- V8Mo4Cr [C2/m], (110) surface, 7.6 Å film: HSE06 work function 3.86 eV
- Ga₂RuY₆ [P31m, #157], V_{Y} (q = 0) (12-fold site), cell size N_atoms = 27: r2SCAN (remark: doubtful: the average over energy may be far from the value at the Fermi level itself, and can even change the other way) density of states within about 0.4 eV of the Fermi level 0.894 states/eV per atom
- Ni2SiO4 [Fd-3m], Ag substituting for Ni, 1 in 8: PBEsol substitution energy 2.29 eV
- CoGeRuTi [F4̄3m, #216]: PET-OMat-S (machine-learned potential) volume 13.4 Å³/atom
- BeS₂Zn [Cm, #8], (112̄0) surface, 5.4 Å thick film: HSE06 mean distance to the nearest neighbour 2.104 Å, distance between the film's outermost nuclei 4.045 Å, shortest distance between two atoms 2.018 Å
- Al₂GaSe₃ [C2/m, #12]: rev-vdW-DF2 mean electron effective mass 0.26 m_e
- C₂O₂Rb [P1̄, #2], As_{C}, on 1 of 12 sublattice sites: LDA net spin moment of the cell 1 μB, largest spin moment on one atom 0.215 μB
- CdHg2SeTe2 [Cmc21], (100) surface, 6.7 Å film: r2SCAN mean distance to the nearest neighbour 2.728 Å, distance between the film's outermost nuclei 4.835 Å, shortest distance between two atoms 2.716 Å